Calculated properties

La3Y2Co2 [C2/m]; r²SCAN; elastic stiffness constant C46 0.9 GPa
Cs4P2Se9 [C2/c]; r2SCAN+rVV10; elastic stiffness constant C11 26.4 GPa; elastic stiffness constant C12 12.0 GPa; elastic stiffness constant C13 9.7 GPa; elastic stiffness constant C22 20.4 GPa; elastic stiffness constant C23 8.0 GPa; elastic stiffness constant C33 28.3 GPa
Y8P3SeS4 [R-3m]; r²SCAN; elastic stiffness constant C11 167 GPa; elastic stiffness constant C12 45.7 GPa; elastic stiffness constant C13 62.6 GPa; elastic stiffness constant C33 146 GPa; elastic stiffness constant C44 77.6 GPa; elastic stiffness constant C14 -23.8 GPa
Sc2Pt3Al5 [Cmc21]; r²SCAN; elastic stiffness constant C44 29.3 GPa; elastic stiffness constant C55 51.0 GPa; elastic stiffness constant C66 54.3 GPa
AsP3 [Cm]; r2SCAN+rVV10; elastic stiffness constant C44 51.9 GPa; elastic stiffness constant C55 34.4 GPa; elastic stiffness constant C66 27.3 GPa; elastic stiffness constant C15 -19.2 GPa; elastic stiffness constant C25 -6.9 GPa; elastic stiffness constant C35 -44.9 GPa
La2Ir2Zn3 [C2/m]; r²SCAN; elastic stiffness constant C46 -1.9 GPa
Y4Fe4Al [C2/m]; r²SCAN; elastic stiffness constant C46 -5.8 GPa
TiNb2Al2 [P4/mbm]; r²SCAN; elastic stiffness constant C11 275 GPa; elastic stiffness constant C12 67.5 GPa; elastic stiffness constant C13 110 GPa; elastic stiffness constant C33 229 GPa; elastic stiffness constant C44 131 GPa; elastic stiffness constant C66 108 GPa